Computed values

- ordered Zr₀.₅Ti₀.₅Si in Pmmm: PBE enthalpy of formation -0.51 eV/atom
- Al₂ZnP₂I₂ in P1: PET-MAD-S 1.6 (machine-learned potential) enthalpy of formation -0.46 eV/atom
- K₄SnO₄ (potassium orthostannate) in P1̄: MACE-MPA-0 (machine-learned potential) enthalpy of formation -1.65 eV/atom
- rock-salt ScS in Fm-3m: r2SCAN enthalpy of formation -2.11 eV/atom [lab value: formation enthalpy -413 kJ/mol, or -2.14 eV/atom (NaCl type, 298 K)]
- ordered Ga₀.₈Al₀.₂As₀.₂Sb₀.₈ in Cm: PBE enthalpy of formation -0.19 eV/atom
- ReMo₃S₈ in Pmm2: vdW-DF-C09 enthalpy of formation -1.11 eV/atom
- Bi₅SbTe₆ in P3m1: PBE+D3(BJ) enthalpy of formation -0.17 eV/atom
- WNbS2Te2 in P3m1: rVV10 enthalpy of formation -0.54 eV/atom